{"compound": "Zr8C4N3", "space_group": "C2/m", "method": "DFT-r2SCAN", "V/N [Å³/atom]": 13}